Relaxed structures from a DFT study of these cases:
- MoCl5 adsorbed on a full inhibitor layer of aniline (bound by aniline + OH* → C6H6N* + H2O; 3.3 per nm²) on hydroxylated hexagonal La2O3(0001), with 10.0 OH per nm²
- the reaction [C6H6N]* + MoCl5 → Cl* + [C6H6N]MoCl4 at a full inhibitor layer of aniline (bound by aniline + OH* → C6H6N* + H2O; 3.3 per nm²) on hydroxylated hexagonal La2O3(0001), with 10.0 OH per nm²
- the reaction MoCl5 → MoCl4* + Cl* at a full inhibitor layer of aniline (bound by aniline + OH* → C6H6N* + H2O; 3.3 per nm²) on hydroxylated hexagonal La2O3(0001), with 10.0 OH per nm²
- the reaction O-H* + MoCl5 → O-MoCl4* + HCl at a full inhibitor layer of aniline (bound by aniline + OH* → C6H6N* + H2O; 3.3 per nm²) on hydroxylated hexagonal La2O3(0001), with 10.0 OH per nm²
- MoCl5 adsorbed on a full inhibitor layer of aniline (bound by aniline + OH* → C6H6N* + H2O; 3.3 per nm²), less one molecule per cell, on hydroxylated hexagonal La2O3(0001), with 10.0 OH per nm²
- the reaction MoCl5 → MoCl4* + Cl* at a full inhibitor layer of aniline (bound by aniline + OH* → C6H6N* + H2O; 3.3 per nm²), less one molecule per cell, on hydroxylated hexagonal La2O3(0001), with 10.0 OH per nm²
- the reaction O-H* + MoCl5 → O-MoCl4* + HCl at a full inhibitor layer of aniline (bound by aniline + OH* → C6H6N* + H2O; 3.3 per nm²), less one molecule per cell, on hydroxylated hexagonal La2O3(0001), with 10.0 OH per nm²
- the reaction [C6H6N]* + MoCl5 → Cl* + [C6H6N]MoCl4 at a full inhibitor layer of aniline (bound by aniline + OH* → C6H6N* + H2O; 3.3 per nm²), less one molecule per cell, on hydroxylated hexagonal La2O3(0001), with 10.0 OH per nm²

They can include metastable forms and reference structures, such as a clean host or a free molecule. Learned potentials proposed many of the starting structures, and made any amorphous part.

A slab (C24Cl5H32La36MoN4O56, net moment 1 μB), relaxed in r2SCAN+rVV10 with the first 45 atoms held:
158
Lattice="11.7859 0 0 -5.893 10.2069 0 0 0 32.5" pbc="T T F"
O 1.963 1.134 6
O 5.891 1.134 6
O 9.82 1.134 6
O -0.001 4.536 6
O 3.927 4.536 6
O 7.856 4.536 6
O -1.966 7.938 6
O 1.963 7.938 6
O 5.891 7.938 6
La -0.001 2.267 6.603
La 3.928 2.267 6.603
La 7.856 2.267 6.603
La -1.965 5.67 6.603
La 1.963 5.67 6.603
La 5.892 5.67 6.603
La -3.93 9.072 6.603
La -0.001 9.072 6.603
La 3.928 9.072 6.603
O 3.926 0 8.106
O 7.855 0 8.106
O 11.784 0 8.106
O 1.962 3.402 8.106
O 5.891 3.402 8.106
O 9.82 3.402 8.106
O -0.002 6.805 8.106
O 3.926 6.805 8.106
O 7.855 6.805 8.106
La 1.96 1.131 9.585
La 5.888 1.131 9.585
La 9.817 1.131 9.585
La -0.005 4.533 9.585
La 3.924 4.533 9.585
La 7.853 4.533 9.585
La -1.969 7.936 9.585
La 1.96 7.936 9.585
La 5.888 7.936 9.585
O -0.004 2.265 10.241
O 3.924 2.265 10.241
O 7.853 2.265 10.241
O -1.968 5.668 10.241
O 1.96 5.668 10.241
O 5.889 5.668 10.241
O -3.933 9.07 10.241
O -0.004 9.07 10.241
O 3.924 9.07 10.241
O 5.902 7.905 11.942
O 5.875 1.052 12.029
O 1.886 1.164 12.028
O 9.886 1.172 12.022
O 3.966 4.571 12.087
O 7.795 4.567 12.1
O -1.907 7.893 12.123
O 1.911 7.925 12.15
O 0.003 4.55 12.245
La 3.881 2.23 12.675
La 7.874 2.217 12.689
La -2.035 5.628 12.738
La 2.031 5.653 12.739
La 5.878 5.755 12.715
La -3.977 9.089 12.721
La -0.015 9.09 12.688
La 4.014 9.115 12.702
La -0.008 2.234 12.847
O 5.963 9.854 14.124
O 5.841 2.85 14.153
O 4.033 7.184 14.203
O 2.422 3.24 14.312
O 9.374 3.239 14.254
O -4.006 7.169 14.322
O 3.63 0.181 14.372
O 8.127 0.206 14.396
H 5.88 3.664 14.709
O -1.619 5.895 15.116
O 1.632 5.94 15.122
O -0.011 8.727 15.138
O 5.877 5.249 15.3
O 0.024 2.274 15.449
La 5.869 7.765 15.683
La 2.181 8.148 15.714
La 5.825 0.854 15.77
La 2.049 1.241 15.799
La 3.65 4.7 15.767
La 8.122 4.727 15.755
La 9.679 1.441 15.887
La -2.117 8.04 15.889
La 0.008 4.58 16.095
O 7.437 2.502 16.519
O 4.131 2.471 16.634
O 4.284 9.387 16.596
O -4.261 9.215 16.751
O 3.693 6.718 17.114
O -1.9 3.579 17.225
O -1.542 9.947 17.356
H 7.405 2.491 17.491
H 4.007 9.133 17.484
H 4.076 2.367 17.596
N -3.416 6.372 17.633
H 0.307 7.659 17.68
H -4.152 9.151 17.709
N 1.547 9.772 17.731
N 1.909 4.132 17.797
N -0.274 6.836 17.846
H 5.848 5.647 17.93
H -2.443 6.438 17.945
H 0.554 9.586 17.908
H 0.311 2.031 17.998
H 3.879 6.864 18.046
H 9.615 3.453 18.143
H 2.361 4.959 18.193
H -1.816 10.055 18.274
C 7.79 0.545 18.647
C 1.2 1.97 18.626
C 2.068 3.087 18.672
C 6.217 6.273 18.739
C 7.566 6.676 18.716
H 9.916 0.109 18.803
C 9.121 0.804 19.044
H 5.766 1.236 18.969
C 0.131 6.327 19.036
C 6.812 1.424 19.194
H -1.589 5.036 19.256
H 1.876 7.593 19.265
H 0.668 0.052 19.44
C 1.377 0.875 19.47
C 3.118 3.033 19.624
H 3.786 3.887 19.708
C -0.635 5.316 19.684
C 1.324 6.761 19.694
H 4.362 6.224 19.829
C 5.389 6.582 19.816
C -3.749 7.385 19.842
C 9.445 1.872 19.879
H -2.706 7.685 19.873
C 7.144 2.496 20.003
H 10.48 1.997 20.18
C 8.474 2.751 20.341
C 2.42 0.845 20.386
H 6.358 3.138 20.387
C 3.28 1.941 20.462
Cl -0.596 9.066 20.614
C -0.204 4.747 20.86
C 1.744 6.17 20.867
C 5.868 7.293 20.91
C 7.21 7.672 20.917
H 8.723 3.576 20.995
H 2.549 0.015 21.066
H 4.075 1.939 21.201
H -0.809 3.993 21.349
H 2.633 6.539 21.363
C 0.999 5.147 21.453
H 5.219 7.526 21.745
H -4.163 8.191 21.776
Cl 2.378 9.343 21.956
H 1.33 4.69 22.377
Mo 0.144 9.497 22.715
Cl 6.413 1.419 23.354
Cl -2.11 9.694 23.407
Cl 0.453 7.826 24.176

A slab (C24Cl5H32La36MoN4O56, net moment 1 μB), relaxed in r2SCAN+rVV10 with the first 45 atoms held:
158
Lattice="11.7859 0 0 -5.893 10.2069 0 0 0 32.5" pbc="T T F"
O 1.963 1.134 6
O 5.891 1.134 6
O 9.82 1.134 6
O -0.001 4.536 6
O 3.927 4.536 6
O 7.856 4.536 6
O -1.966 7.938 6
O 1.963 7.938 6
O 5.891 7.938 6
La -0.001 2.267 6.603
La 3.928 2.267 6.603
La 7.856 2.267 6.603
La -1.965 5.67 6.603
La 1.963 5.67 6.603
La 5.892 5.67 6.603
La -3.93 9.072 6.603
La -0.001 9.072 6.603
La 3.928 9.072 6.603
O 3.926 0 8.106
O 7.855 0 8.106
O 11.784 0 8.106
O 1.962 3.402 8.106
O 5.891 3.402 8.106
O 9.82 3.402 8.106
O -0.002 6.805 8.106
O 3.926 6.805 8.106
O 7.855 6.805 8.106
La 1.96 1.131 9.585
La 5.888 1.131 9.585
La 9.817 1.131 9.585
La -0.005 4.533 9.585
La 3.924 4.533 9.585
La 7.853 4.533 9.585
La -1.969 7.936 9.585
La 1.96 7.936 9.585
La 5.888 7.936 9.585
O -0.004 2.265 10.241
O 3.924 2.265 10.241
O 7.853 2.265 10.241
O -1.968 5.668 10.241
O 1.96 5.668 10.241
O 5.889 5.668 10.241
O -3.933 9.07 10.241
O -0.004 9.07 10.241
O 3.924 9.07 10.241
O 5.895 7.909 11.948
O 5.878 1.047 12.025
O 1.887 1.163 12.028
O 9.885 1.187 12.033
O 3.961 4.578 12.096
O 7.79 4.563 12.072
O -1.902 7.885 12.138
O 1.918 7.918 12.138
O 0.011 4.552 12.252
La 3.89 2.23 12.676
La 7.861 2.225 12.693
La 5.888 5.751 12.713
La -3.972 9.083 12.705
La -0.005 9.084 12.689
La 3.998 9.123 12.701
La 0.001 2.241 12.827
La -2.043 5.615 12.751
La 2.037 5.657 12.771
O 5.983 9.856 14.139
O 5.831 2.821 14.163
O 4.015 7.233 14.224
O 3.634 0.151 14.344
O 2.452 3.226 14.329
O 9.262 3.279 14.303
O -3.991 7.144 14.306
O 8.155 0.208 14.411
H 5.905 3.652 14.691
O -1.562 5.872 15.103
O 0.037 8.707 15.121
O 5.885 5.236 15.247
O 1.695 5.901 15.191
O -0.01 2.311 15.395
La 5.851 7.794 15.648
La 2.01 1.229 15.744
La 5.833 0.837 15.778
La 3.691 4.655 15.827
La 8.14 4.754 15.83
La -2.112 8.047 15.796
La 2.209 8.125 15.797
La 9.657 1.444 15.883
La 0.034 4.584 16.157
O 4.119 2.398 16.639
O 7.407 2.52 16.568
O -4.248 9.194 16.679
O 4.296 9.4 16.676
O -1.896 3.576 17.24
O 3.816 6.677 17.168
O -1.538 9.858 17.336
H 7.36 2.498 17.536
H 4.064 2.27 17.599
H 6.12 5.636 17.551
N -3.156 6.524 17.632
H -4.106 9.106 17.63
H 4.174 9.129 17.598
N 1.458 9.76 17.707
H 0.191 1.968 17.939
N 1.926 3.96 17.874
H 0.436 7.634 17.85
H 0.473 9.521 17.863
H -2.195 6.639 17.975
N -0.09 6.764 17.951
H 9.566 3.4 18.132
H 3.967 6.878 18.101
H -1.952 10.038 18.187
H 2.438 4.723 18.325
C 1.081 1.791 18.542
C 7.627 0.534 18.645
H 9.794 0.452 18.561
C 6.52 5.79 18.552
C 2.023 2.844 18.666
C 7.827 6.289 18.725
C 8.932 0.988 18.931
C 0.303 6.225 19.129
H 5.566 0.872 19.17
H -1.35 4.841 19.236
H -5.471 10.06 19.191
C 1.199 0.609 19.264
C 6.583 1.215 19.323
H 2.014 7.532 19.433
H 4.694 5.16 19.466
C 3.063 2.632 19.607
C 5.71 5.498 19.639
C -0.422 5.141 19.703
C 9.162 2.041 19.811
H 3.78 3.427 19.779
C 1.471 6.673 19.816
H 10.192 2.309 20.021
C 2.265 0.406 20.133
C -3.531 6.507 20.056
C 6.823 2.272 20.184
H -2.542 6.922 20.224
Cl 4.44 8.502 20.214
C 3.177 1.444 20.316
C 8.121 2.715 20.432
H 5.99 2.756 20.682
H -3.562 9.699 20.712
C 0.021 4.523 20.851
C 6.165 5.669 20.936
C 1.922 6.016 20.94
H 3.984 1.331 21.032
H 8.306 3.537 21.11
C 7.44 6.196 21.131
H -0.55 3.714 21.292
H 2.83 6.359 21.422
C 1.209 4.934 21.465
H 5.527 5.446 21.78
Cl 1.71 9.465 21.808
Cl -0.468 0.815 22.131
H 7.798 6.378 22.139
H 1.559 4.43 22.357
Mo 3.865 9.403 22.471
Cl 4.561 7.49 23.423
Cl 9.203 0.14 24.507

A slab (C24Cl5H32La36MoN4O56, net moment 1 μB), relaxed in r2SCAN+rVV10 with the first 45 atoms held:
158
Lattice="11.7859 0 0 -5.893 10.2069 0 0 0 32.5" pbc="T T F"
O 1.963 1.134 6
O 5.891 1.134 6
O 9.82 1.134 6
O -0.001 4.536 6
O 3.927 4.536 6
O 7.856 4.536 6
O -1.966 7.938 6
O 1.963 7.938 6
O 5.891 7.938 6
La -0.001 2.267 6.603
La 3.928 2.267 6.603
La 7.856 2.267 6.603
La -1.965 5.67 6.603
La 1.963 5.67 6.603
La 5.892 5.67 6.603
La -3.93 9.072 6.603
La -0.001 9.072 6.603
La 3.928 9.072 6.603
O 3.926 0 8.106
O 7.855 0 8.106
O 11.784 0 8.106
O 1.962 3.402 8.106
O 5.891 3.402 8.106
O 9.82 3.402 8.106
O -0.002 6.805 8.106
O 3.926 6.805 8.106
O 7.855 6.805 8.106
La 1.96 1.131 9.585
La 5.888 1.131 9.585
La 9.817 1.131 9.585
La -0.005 4.533 9.585
La 3.924 4.533 9.585
La 7.853 4.533 9.585
La -1.969 7.936 9.585
La 1.96 7.936 9.585
La 5.888 7.936 9.585
O -0.004 2.265 10.241
O 3.924 2.265 10.241
O 7.853 2.265 10.241
O -1.968 5.668 10.241
O 1.96 5.668 10.241
O 5.889 5.668 10.241
O -3.933 9.07 10.241
O -0.004 9.07 10.241
O 3.924 9.07 10.241
O 5.899 7.904 11.939
O 5.877 1.054 12.029
O 1.887 1.164 12.028
O 9.886 1.171 12.022
O 3.968 4.57 12.088
O 7.796 4.566 12.098
O -1.908 7.896 12.123
O 1.91 7.925 12.146
O 0.002 4.55 12.256
La 3.883 2.231 12.678
La 7.876 2.218 12.69
La -2.038 5.632 12.742
La 2.032 5.656 12.74
La 5.88 5.754 12.714
La -3.979 9.089 12.722
La -0.014 9.091 12.691
La 4.01 9.112 12.701
La -0.006 2.232 12.845
O 5.951 9.842 14.123
O 5.848 2.853 14.154
O 4.026 7.174 14.204
O 2.423 3.245 14.312
O 9.378 3.24 14.26
O -4.011 7.172 14.312
O 3.63 0.188 14.38
O 8.126 0.207 14.397
H 5.879 3.666 14.711
O -1.633 5.898 15.114
O 1.623 5.944 15.119
O -0.011 8.727 15.127
O 5.877 5.252 15.304
O 0.028 2.264 15.439
La 5.871 7.773 15.676
La 2.176 8.147 15.719
La 5.832 0.853 15.775
La 2.063 1.252 15.813
La 3.648 4.711 15.76
La 8.118 4.722 15.763
La 9.685 1.434 15.882
La -2.117 8.046 15.89
La -0.002 4.57 16.068
O 7.443 2.495 16.533
O 4.142 2.486 16.626
O 4.278 9.378 16.594
O -4.263 9.221 16.742
O 3.678 6.711 17.127
O -1.895 3.572 17.226
O -1.553 9.965 17.349
H 7.422 2.478 17.504
H 4.005 9.119 17.481
H 4.093 2.363 17.587
N -3.403 6.382 17.622
H 0.287 7.68 17.693
H -4.128 9.17 17.698
N 1.557 9.775 17.74
N 1.872 4.127 17.775
N -0.297 6.856 17.844
H 5.839 5.755 17.927
H -2.424 6.43 17.918
H 0.57 9.582 17.94
H 0.279 2.03 18.032
H 9.641 3.441 18.149
H 3.849 6.867 18.06
H 2.338 4.955 18.155
H -1.692 9.968 18.304
C 1.184 1.969 18.634
C 2.056 3.085 18.647
C 7.812 0.541 18.66
C 6.24 6.351 18.745
C 7.604 6.697 18.72
H 9.943 0.11 18.779
C 9.147 0.795 19.047
H 5.793 1.222 19.012
C 0.105 6.333 19.026
C 6.84 1.412 19.226
H -1.619 5.044 19.251
H 1.837 7.608 19.276
H 0.684 0.049 19.466
C 1.392 0.875 19.471
C 3.14 3.031 19.557
H 3.813 3.884 19.614
C -0.653 5.307 19.662
C 1.304 6.754 19.683
C 5.434 6.666 19.836
C 9.478 1.848 19.898
H 4.395 6.346 19.851
C -3.668 7.361 19.855
H -2.615 7.623 19.888
C 7.178 2.467 20.054
H 10.517 1.971 20.187
C 2.476 0.84 20.338
C 3.343 1.933 20.375
C 8.511 2.716 20.387
H 6.395 3.104 20.453
Cl -0.595 9.108 20.683
C -0.189 4.688 20.8
C 1.76 6.106 20.811
C 5.952 7.329 20.942
C 7.308 7.655 20.942
H 8.767 3.532 21.05
H -3.246 10.199 20.984
H 4.184 1.914 21.058
H -0.785 3.921 21.279
H 2.667 6.444 21.296
C 1.033 5.055 21.37
H 5.325 7.561 21.793
H -4.038 8.135 21.809
Cl 2.417 9.269 21.917
H 1.39 4.558 22.263
Mo 0.37 9.26 22.903
Cl 5.243 1.022 23.301
Cl -0.763 7.366 23.386
Cl 1.363 9.256 24.992

A slab (C24H32La36N4O56), relaxed in r2SCAN+rVV10 with the first 45 atoms held:
152
Lattice="11.7859 0 0 -5.893 10.2069 0 0 0 30" pbc="T T F"
O 1.963 1.134 6
O 5.891 1.134 6
O 9.82 1.134 6
O -0.001 4.536 6
O 3.927 4.536 6
O 7.856 4.536 6
O -1.966 7.938 6
O 1.963 7.938 6
O 5.891 7.938 6
La -0.001 2.267 6.603
La 3.928 2.267 6.603
La 7.856 2.267 6.603
La -1.965 5.67 6.603
La 1.963 5.67 6.603
La 5.892 5.67 6.603
La -3.93 9.072 6.603
La -0.001 9.072 6.603
La 3.928 9.072 6.603
O 3.926 0 8.106
O 7.855 0 8.106
O 11.784 0 8.106
O 1.962 3.402 8.106
O 5.891 3.402 8.106
O 9.82 3.402 8.106
O -0.002 6.805 8.106
O 3.926 6.805 8.106
O 7.855 6.805 8.106
La 1.96 1.131 9.585
La 5.888 1.131 9.585
La 9.817 1.131 9.585
La -0.005 4.533 9.585
La 3.924 4.533 9.585
La 7.853 4.533 9.585
La -1.969 7.936 9.585
La 1.96 7.936 9.585
La 5.888 7.936 9.585
O -0.004 2.265 10.241
O 3.924 2.265 10.241
O 7.853 2.265 10.241
O -1.968 5.668 10.241
O 1.96 5.668 10.241
O 5.889 5.668 10.241
O -3.933 9.07 10.241
O -0.004 9.07 10.241
O 3.924 9.07 10.241
O 5.901 7.923 11.947
O 5.893 1.036 12.013
O 1.911 1.177 12.027
O 9.869 1.185 12.022
O 3.982 4.574 12.079
O 7.79 4.559 12.081
O -1.928 7.894 12.143
O 1.895 7.896 12.152
O -0.007 4.565 12.307
La 3.923 2.228 12.68
La 7.859 2.221 12.674
La 5.887 5.773 12.713
La -3.993 9.109 12.747
La -0.021 9.075 12.694
La 3.992 9.112 12.698
La 0.009 2.209 12.81
La -2.069 5.63 12.766
La 2.047 5.639 12.761
O 5.836 9.969 14.069
O 5.902 2.748 14.205
O 4.02 7.166 14.241
O 9.266 3.241 14.321
O 2.552 3.277 14.338
O -4.052 7.242 14.326
O 8.166 0.112 14.4
O 3.653 0.23 14.378
H 5.885 3.628 14.662
O -0.034 8.664 15.135
O 5.895 5.165 15.194
O -1.789 5.838 15.156
O 1.652 5.934 15.186
O 0.086 2.346 15.363
La 9.804 1.38 15.736
La 5.866 7.753 15.712
La 2.2 8.133 15.743
La 5.861 0.811 15.816
La 2.147 1.357 15.821
La 3.69 4.723 15.821
La 8.069 4.618 15.902
La -2.106 8.013 15.938
La -0.04 4.619 16.088
O 7.564 2.279 16.648
O -4.252 9.276 16.639
O 4.258 2.536 16.708
O 4.277 9.405 16.734
O 3.815 6.697 17.219
O -1.872 3.485 17.28
O -1.696 10.048 17.337
H 0.279 7.377 17.535
H 7.72 2.234 17.603
H 6.081 4.166 17.556
N 7.347 6.567 17.614
H 4.053 9.164 17.64
H -4.14 9.466 17.58
H 4.152 2.377 17.657
N -0.541 6.794 17.699
N 1.312 9.614 17.707
N 1.756 3.865 17.783
H 0.395 9.182 17.838
H 0.104 1.793 17.921
H -4.039 7.42 17.997
H -1.874 3.544 18.242
H 2.228 4.667 18.211
H 4.015 6.709 18.161
H -1.733 10.171 18.292
H 9.423 0.821 18.374
C 6.356 4.539 18.539
C 0.958 1.717 18.589
C 1.844 2.821 18.669
C 6.934 5.818 18.702
C 1.611 10.182 18.93
C -0.376 6.284 18.976
H -2.364 5.481 19.084
C 8.684 0.72 19.159
H 1.62 7.039 19.289
C 1.095 0.607 19.421
H -5.529 10.013 19.351
H 5.736 2.706 19.463
C 6.106 3.713 19.631
C -1.408 5.549 19.59
C 2.845 2.743 19.669
C 0.82 6.435 19.713
H 3.509 3.592 19.801
H -0.155 9.447 19.927
C 7.107 6.261 20.033
C 0.741 10.053 20.04
H 7.539 7.245 20.197
C 2.125 0.533 20.35
C 8.97 1.293 20.393
C 2.988 1.626 20.472
H 9.896 1.846 20.514
C -1.234 4.952 20.831
C 6.315 4.16 20.927
C 0.989 5.833 20.95
H -3.66 9.876 20.994
C 6.79 5.459 21.113
H 3.781 1.608 21.213
C 6.925 0.418 21.267
H -2.061 4.401 21.267
C 8.093 1.154 21.46
C -0.03 5.071 21.518
H 1.927 5.963 21.479
H 6.115 3.515 21.772
H 6.234 0.275 22.092
H 6.942 5.839 22.117
H 8.317 1.599 22.421
H 0.106 4.598 22.483

A slab (C24Cl5H32La36MoN4O56, net moment 1 μB), relaxed in r2SCAN+rVV10 with the first 45 atoms held:
158
Lattice="11.7859 0 0 -5.893 10.2069 0 0 0 32.5" pbc="T T F"
O 1.963 1.134 6
O 5.891 1.134 6
O 9.82 1.134 6
O -0.001 4.536 6
O 3.927 4.536 6
O 7.856 4.536 6
O -1.966 7.938 6
O 1.963 7.938 6
O 5.891 7.938 6
La -0.001 2.267 6.603
La 3.928 2.267 6.603
La 7.856 2.267 6.603
La -1.965 5.67 6.603
La 1.963 5.67 6.603
La 5.892 5.67 6.603
La -3.93 9.072 6.603
La -0.001 9.072 6.603
La 3.928 9.072 6.603
O 3.926 0 8.106
O 7.855 0 8.106
O 11.784 0 8.106
O 1.962 3.402 8.106
O 5.891 3.402 8.106
O 9.82 3.402 8.106
O -0.002 6.805 8.106
O 3.926 6.805 8.106
O 7.855 6.805 8.106
La 1.96 1.131 9.585
La 5.888 1.131 9.585
La 9.817 1.131 9.585
La -0.005 4.533 9.585
La 3.924 4.533 9.585
La 7.853 4.533 9.585
La -1.969 7.936 9.585
La 1.96 7.936 9.585
La 5.888 7.936 9.585
O -0.004 2.265 10.241
O 3.924 2.265 10.241
O 7.853 2.265 10.241
O -1.968 5.668 10.241
O 1.96 5.668 10.241
O 5.889 5.668 10.241
O -3.933 9.07 10.241
O -0.004 9.07 10.241
O 3.924 9.07 10.241
O 5.882 7.914 11.91
O 5.914 1.035 12.037
O 1.912 1.149 12.029
O 9.895 1.145 12.045
O 7.833 4.546 12.044
O 3.948 4.585 12.052
O -1.91 7.917 12.112
O 1.88 7.934 12.165
O -0.043 4.593 12.377
La 7.904 2.241 12.653
La 3.911 2.267 12.664
La 5.907 5.741 12.7
La -3.979 9.051 12.734
La -0.04 9.086 12.719
La 4.006 9.068 12.698
La 0.026 2.24 12.77
La -2.128 5.699 12.829
La 2.032 5.652 12.758
O 7.648 6.953 14.041
O 5.983 2.903 14.095
O 5.933 9.702 14.129
O 3.792 0.43 14.321
O 2.38 3.344 14.262
O 9.363 3.316 14.323
O 3.994 7.138 14.259
O 8.067 0.175 14.412
H 5.844 3.721 14.648
O 0.025 2.128 15.239
O 1.52 5.979 15.166
O 5.808 5.203 15.255
O -1.829 5.962 15.401
O -0.117 8.69 15.401
La 5.886 0.884 15.604
La 5.962 7.752 15.624
La 2.17 1.344 15.761
La 9.721 1.338 15.81
La -0.081 4.422 15.818
La 3.614 4.815 15.803
La 2.192 8.132 15.796
La 8.017 4.633 15.854
O 4.273 2.614 16.408
O 7.507 2.336 16.649
O -3.918 9.113 16.596
La -1.76 7.82 16.696
O 4.379 9.35 16.686
O -1.846 3.411 17.199
O 3.462 6.636 17.329
H 0.121 1.274 17.394
H 4.268 2.454 17.361
H -4.032 9.354 17.53
H 7.667 2.229 17.599
N 1.612 3.515 17.553
N 7.301 6.396 17.637
H 4.153 9.233 17.62
H 6.203 3.902 17.742
N 1.577 9.585 17.729
H 0.57 9.734 17.81
Cl 4.335 0.291 18.003
H 2.067 4.31 18.011
H -4.142 7.266 18.035
N -0.219 6.171 18.118
H 0.714 6.598 18.107
H -1.73 3.406 18.157
H 3.887 6.65 18.195
C 0.644 1.409 18.334
C 5.913 4.583 18.535
C 1.394 2.589 18.556
C 6.42 5.902 18.589
C 2.09 10.1 18.911
H 6.567 1.511 19.1
H -2.462 5.12 19.07
H 5.805 9.766 19.1
H 3.484 8.484 19.233
C 0.489 0.448 19.324
C -0.368 5.595 19.34
C 7.446 1.045 19.534
H 4.732 3.055 19.472
C 5.064 4.09 19.52
C 3.126 9.441 19.608
C -1.606 5.016 19.729
C 5.963 6.702 19.663
H 6.346 7.713 19.754
Cl -2.736 8.156 19.822
C 1.924 2.746 19.851
H 1.626 6.05 20.039
O 0.129 8.361 20.042
H 2.489 3.642 20.058
C 0.679 5.583 20.302
H 1.066 8.523 20.262
C 1.013 0.64 20.591
C 4.654 4.889 20.582
C 5.108 6.205 20.635
C 7.927 1.509 20.747
C 1.704 1.821 20.848
C 3.61 9.924 20.819
C -1.748 4.414 20.961
H 7.445 2.366 21.206
H 9.078 3.998 21.237
H 4.388 9.372 21.335
C 8.978 0.865 21.393
H 4.02 4.493 21.364
H -4.997 10.098 21.364
C 0.511 5.006 21.543
H 4.805 6.847 21.455
Mo -0.996 8.572 21.508
H 2.094 2.01 21.84
Cl 4.431 0.529 21.889
C -0.692 4.389 21.875
H 9.345 1.221 22.346
H 1.324 5.033 22.259
H -0.822 3.932 22.847
Cl -2.155 7.176 22.878
Cl 0.878 8.563 22.893

A slab (C24Cl5H32La36MoN4O56, net moment 1 μB), relaxed in r2SCAN+rVV10 with the first 45 atoms held:
158
Lattice="11.7859 0 0 -5.893 10.2069 0 0 0 32.5" pbc="T T F"
O 1.963 1.134 6
O 5.891 1.134 6
O 9.82 1.134 6
O -0.001 4.536 6
O 3.927 4.536 6
O 7.856 4.536 6
O -1.966 7.938 6
O 1.963 7.938 6
O 5.891 7.938 6
La -0.001 2.267 6.603
La 3.928 2.267 6.603
La 7.856 2.267 6.603
La -1.965 5.67 6.603
La 1.963 5.67 6.603
La 5.892 5.67 6.603
La -3.93 9.072 6.603
La -0.001 9.072 6.603
La 3.928 9.072 6.603
O 3.926 0 8.106
O 7.855 0 8.106
O 11.784 0 8.106
O 1.962 3.402 8.106
O 5.891 3.402 8.106
O 9.82 3.402 8.106
O -0.002 6.805 8.106
O 3.926 6.805 8.106
O 7.855 6.805 8.106
La 1.96 1.131 9.585
La 5.888 1.131 9.585
La 9.817 1.131 9.585
La -0.005 4.533 9.585
La 3.924 4.533 9.585
La 7.853 4.533 9.585
La -1.969 7.936 9.585
La 1.96 7.936 9.585
La 5.888 7.936 9.585
O -0.004 2.265 10.241
O 3.924 2.265 10.241
O 7.853 2.265 10.241
O -1.968 5.668 10.241
O 1.96 5.668 10.241
O 5.889 5.668 10.241
O -3.933 9.07 10.241
O -0.004 9.07 10.241
O 3.924 9.07 10.241
O 5.883 7.939 11.921
O 5.908 1.021 12.041
O 1.895 1.143 11.997
O 7.814 4.533 12.024
O 9.891 1.167 12.074
O 3.926 4.586 12.073
O -1.853 7.869 12.108
O 1.927 7.954 12.165
O -0.056 4.603 12.367
La 3.878 2.249 12.637
La 7.876 2.249 12.684
La 5.903 5.746 12.706
La -3.905 9.015 12.689
La -0.021 9.073 12.721
La 4.03 9.089 12.691
La 0.039 2.274 12.764
La 2.014 5.657 12.756
La -2.166 5.671 12.886
O 7.681 6.892 14.001
O 5.843 2.869 14.095
O 3.756 0.301 14.217
O 2.271 3.277 14.197
O 4.069 7.209 14.221
O -5.53 9.805 14.202
O 8.078 0.178 14.444
O 9.169 3.389 14.406
H 5.885 3.724 14.624
O 5.85 5.129 15.248
O 1.593 5.971 15.184
O -0.126 2.223 15.273
La 1.882 1.062 15.53
O -1.792 5.994 15.541
O -0.013 8.702 15.491
La 5.748 0.876 15.557
La 3.61 4.634 15.739
La 6.02 7.679 15.663
La 2.313 8.132 15.788
La 9.588 1.364 15.943
La -0.054 4.475 15.948
La 8.028 4.666 16.018
O 3.897 2.347 16.437
O 4.732 9.502 16.621
O 7.367 2.319 16.682
O -3.773 9.089 16.742
La -1.622 7.857 16.866
O 3.896 6.671 17.073
O -1.876 3.406 17.271
H 3.939 2.145 17.384
H 0.327 1.983 17.533
H 5.88 4.087 17.52
H 4.47 9.313 17.534
H 7.315 2.264 17.646
N 1.845 4.156 17.695
H -3.916 9.326 17.672
N 7.084 6.502 17.756
N 2.148 9.558 17.822
H 1.202 9.939 17.868
H 4.221 6.537 17.97
H 2.256 4.981 18.137
Cl 4.931 0.266 18.182
H -1.867 3.443 18.238
H 7.473 7.33 18.201
N -0.343 6.118 18.322
C 0.978 2.006 18.405
C 5.994 4.456 18.536
H 0.585 6.52 18.472
C 1.767 3.161 18.633
C 6.534 5.74 18.776
H -2.77 5.296 18.941
H 4.074 8.145 19.038
C 2.699 9.813 19.068
H 0.213 0.157 19.169
C 0.87 1.001 19.355
H 5.226 2.629 19.365
C -0.686 5.461 19.464
H 7.271 1.239 19.58
C 5.604 3.623 19.583
C 3.736 9.01 19.599
C -2.01 4.99 19.65
Cl -2.569 8.28 19.801
C 8.121 0.646 19.906
C 2.438 3.231 19.873
H 3.045 4.104 20.085
C 6.515 6.183 20.12
O 0.4 8.17 20.124
H 6.908 7.167 20.345
H 1.229 5.631 20.444
H 1.323 8.291 20.41
C 0.231 5.215 20.517
C 1.548 1.097 20.567
C -2.35 4.215 20.736
C 2.321 2.23 20.814
H 8.413 3.874 20.844
C 5.658 4.061 20.899
C 4.277 9.251 20.859
C 6.086 5.364 21.149
C 8.656 0.865 21.164
H 5.054 8.592 21.23
H 1.468 0.311 21.305
Mo -0.795 8.414 21.549
C -0.121 4.448 21.611
C 9.698 0.08 21.65
H 5.352 3.408 21.707
C -1.398 3.91 21.714
H 8.229 1.644 21.786
H 2.832 2.333 21.761
Cl 4.728 0.378 22.005
H 6.114 5.741 22.165
H 0.608 4.269 22.392
H 10.101 0.247 22.641
H -1.667 3.301 22.567
Cl -2.099 7.021 22.792
Cl 1.017 8.205 22.996
